Computed values

Task: estimate the PET-OMAD-S (machine-learned potential) result for ZnGeN2 [R3m] (-1.6% biaxial strain in the (0001) plane).
Answer: lowest zone-center optical phonon frequency (negative if imaginary) 110.8 cm⁻¹

Task: estimate the DFT-PBEsol result for Al6P5As [P-4m2] (at 4 GPa).
Answer: lowest zone-center optical phonon frequency (negative if imaginary) 73.31 cm⁻¹